Simulation summary

formula, symmetry, method, electron effective mass [m_0]
Rb2Ac2USe6, C2/m, r2SCAN+rVV10, 40.00